First-principles data

At the rev-vdW-DF2 level, the reaction Ru(C2H5)Cp(CO)2* + H* → RuCp(CO)2* + C2H6* on Ru(10-11) (remark: the barrier may be far too high, as the path may not begin at the reactant's lowest pose) shows a transition-state Ru–C bond length for the bond being broken of 2.26 Å, a forming C-H bond distance at the TS of 1.76 Å, an imaginary frequency of the transition state (magnitude, rigid slab) of 399 cm⁻¹, a net adsorbate charge at the transition state from Bader analysis of -1.03 e and a zero-point energy contribution to the forward activation barrier of 0.06 eV.